{"formula": "Zr4MnCu", "sg": "P4/mmm", "case": "partner: MgO(001), face: (0 0 1)", "xc": "r²SCAN", "work of adhesion to the (001) face of MgO calculated with the r²SCAN meta-GGA [J/m²]": 1.88}
{"formula": "cubic HfMoTc2", "sg": "Fm-3m", "case": "partner: MgO(001), face: (1 0 0)", "xc": "r²SCAN", "work of adhesion to the (001) face of MgO calculated with the r²SCAN meta-GGA [J/m²]": 2.11}
{"formula": "hexagonal Hf3Co2Zn3", "sg": "P-62m", "xc": "r²SCAN", "work of adhesion to the (001) face of MgO calculated with the r²SCAN meta-GGA [J/m²]": 1.48}
{"formula": "cementite-type Co3C", "case": "partner: MgO(001), face: (1 1 0)", "xc": "r²SCAN", "work of adhesion to the (001) face of MgO calculated with the r²SCAN meta-GGA [J/m²]": 0.68, "W_ad/W_coh on MgO(001) (r2SCAN)": 0.16, "γ_int with MgO(001) (r²SCAN) [J/m²]": 2.58}